{"formula": "Os3O8Br2", "sg": "I4/mmm", "xc": "r2SCAN+rVV10", "heat of formation [eV per atom]": -0.9}
{"formula": "C₄CdN₈Zn₃", "sg": "C2", "xc": "r2SCAN+rVV10", "highest AO figure of merit for longitudinal acoustic waves [10⁻¹⁵ s³/kg]": 7.82, "largest Brillouin scattering figure of merit n⁷p²/ρv [10⁻⁹ m² s/kg]": 242.4, "mean refractive index change per unit pressure [10⁻³ per GPa]": 12.68, "maximum stress-optic coefficient [per TPa]": 23.2}
{"formula": "strontium stannate (SrSnO₃)", "sg": "Cmcm", "xc": "MPB, on r2SCAN with the gap of HSE06", "short-wavelength limit of anomalous group-velocity dispersion in a waveguide [nm]": 613}
{"formula": "LaN₂O₄SrTaTi", "sg": "P2₁", "xc": "HSE06, of the electrons alone, at long wavelengths", "birefringence": 0.052, "refractive index": 2.461}
{"formula": "As₂Be₂Mg", "sg": "P3̄m1", "xc": "HSEsol, of the electrons alone, at long wavelengths", "birefringence": 0.040, "refractive index": 3.074}
{"formula": "MgTi2C", "sg": "P63/mmc", "xc": "GGA-PBEsol", "net magnetic moment μ [μB/atom]": 0.0}
{"formula": "As₂Te₂W", "sg": "P3m1", "xc": "HSE", "calculated band-gap energy [eV]": 1.1}
{"formula": "NiMn3N4", "sg": "Pm-3m", "case": "(211) surface", "xc": "r²SCAN", "E_vac − EF [eV]": 5.0}
{"formula": "VCoGe", "sg": "F-43m", "case": "temperature: 300", "xc": "Boltzmann equation in PET-MAD, on a structure that the potential relaxed and DFT didn't", "direction-averaged lattice thermal conductivity at 300 K from the phonon BTE with a machine-learning interatomic potential [W/m-K]": 29.02, "MLIP-BTE lattice thermal conductivity κL in the best-conducting direction at 300 K [W/m-K]": 29.02, "lattice thermal conductivity along the least conductive direction at 300 K (BTE, machine-learned potential) [W/m-K]": 29.02, "max-to-min anisotropy ratio of the phonon thermal conductivity at 300 K from BTE calculations with a machine-learned force field": 1.00, "average lattice thermal conductivity without isotope scattering at 300 K from the Boltzmann transport equation with a machine-learned interatomic potential [W/m-K]": 31.27, "mean relative phonon linewidth at 300 K (BTE, machine-learning potential) [%]": 0.35}
{"formula": "ZnGa4P4S", "sg": "R3m", "case": "temperature: 300, grain: 20", "xc": "r²SCAN", "lattice thermal conductivity along [001] at 300 K obtained by solving the BTE with r2SCAN force constants [W/m-K]": 30.97}
{"formula": "BeCl2", "sg": "Pa-3", "case": "(100) surface", "xc": "r²SCAN", "E_surf [J m-2]": 0.2}
{"formula": "GeSiTe", "sg": "Cmcm", "xc": "r2SCAN+D4", "calculated band-gap energy [eV]": 0.0}